First-principles data

| compound | space group | system | method | remark | result |
|---|---|---|---|---|---|
| cadmium(II) oxide (110) | F-43m, #216 | film 3.6 angstroms in thickness | DFT (PBE) | - | average nearest-neighbour interatomic distance 2.093 Å; geometric slab thickness excluding atomic radii 1.845 Å; shortest interatomic distance 2.093 Å |
| CoPd | - | (001) film, thickness ≈ 9 Å, indexed as {311} in the underlying cubic cell, Pt substituted for the outermost Pd | DFT (PBEsol) | - | average nearest-neighbour interatomic distance 2.490 Å; distance between the outermost atomic planes 7.162 Å; nearest-neighbour distance from a substitution site to the rest of the slab 2.512 Å |
| CdSnSb2 (11-20) | P3m1, #156 | film 9.2 angstroms in thickness | DFT (PBEsol) | - | average nearest-neighbour interatomic distance 2.769 Å; geometric slab thickness excluding atomic radii 8.006 Å; shortest interatomic distance 2.714 Å |
| HfC | P63mc | (11-20) surface, 9.4 Å film | DFT (PBEsol) | - | average nearest-neighbour interatomic distance 2.148 Å; geometric slab thickness excluding atomic radii 7.653 Å; shortest interatomic distance 2.126 Å |
| A7 antimony (11-20) | - | film 8.8 angstroms in thickness | DFT (PBE) | - | average nearest-neighbour interatomic distance 2.897 Å; geometric slab thickness excluding atomic radii 6.354 Å; shortest interatomic distance 2.876 Å |
| wurtzite magnesia (10-10) | P63mc, #186 | film 5.7 angstroms in thickness | DFT (PBE) | - | average nearest-neighbour interatomic distance 1.904 Å; geometric slab thickness excluding atomic radii 3.671 Å; shortest interatomic distance 1.889 Å |
| anti-CdI2-type dititanium oxide (10-10) | - | film 7.7 angstroms in thickness | DFT (PBE) | - | average nearest-neighbour interatomic distance 2.063 Å; geometric slab thickness excluding atomic radii 6.436 Å; shortest interatomic distance 1.999 Å |
| Li2TaNbO6 (11-20) | R-3, #148 | film 5.2 angstroms in thickness | DFT (PBE) | doubtful: the cells may differ in a second way, such as a distortion that only some of them made, so their differences needn't come from the stated change | average nearest-neighbour interatomic distance 1.883 Å; shortest interatomic distance 1.782 Å |
| PtNiAl2 (100) | I4/mmm, #139 | film 8.3 angstroms in thickness | r2SCAN meta-GGA | - | average nearest-neighbour interatomic distance 2.486 Å; geometric slab thickness excluding atomic radii 6.357 Å; shortest interatomic distance 2.397 Å |
| SrPtIn2 (001) | Cmcm, #63 | film 12.0 angstroms in thickness | DFT (PBE) | - | average nearest-neighbour interatomic distance 2.886 Å; geometric slab thickness excluding atomic radii 11.11 Å; shortest interatomic distance 2.779 Å |
| NaLiO4 (110) | P2/m, #10 | film 5.1 angstroms in thickness | DFT (PBEsol) | - | average nearest-neighbour interatomic distance 1.624 Å; geometric slab thickness excluding atomic radii 3.371 Å; shortest interatomic distance 1.343 Å |
| Sr2AuC | Cmcm | (001) surface, 7.5 Å film | DFT (PBEsol) | - | average nearest-neighbour interatomic distance 2.672 Å; geometric slab thickness excluding atomic radii 5.186 Å; shortest interatomic distance 2.461 Å |
| Sn2CGe | R3m | (11-20) surface, 7.9 Å film | DFT (PBE) | - | average nearest-neighbour interatomic distance 2.300 Å; geometric slab thickness excluding atomic radii 7.424 Å; shortest interatomic distance 2.134 Å |
| Pb5S3Se2 (100) | Imm2, #44 | film 4.3 angstroms in thickness | DFT (PBE) | - | average nearest-neighbour interatomic distance 2.755 Å; geometric slab thickness excluding atomic radii 2.033 Å; shortest interatomic distance 2.726 Å |
| Ga3PAs2 (010) | Imm2, #44 | film 12.0 angstroms in thickness | DFT (PBE) | - | average nearest-neighbour interatomic distance 2.413 Å; geometric slab thickness excluding atomic radii 10.50 Å; shortest interatomic distance 2.358 Å |
| B1 indium(III) nitride (001) | - | film 11.6 angstroms in thickness | DFT (PBEsol) | - | average nearest-neighbour interatomic distance 2.309 Å; geometric slab thickness excluding atomic radii 9.274 Å; shortest interatomic distance 2.302 Å |